DFT results

When ZrFeRu4 (F-43m, cubic) is calculated with SevenNet-0 (machine-learned potential), the atomic volume is 15.9 Å^3/atom.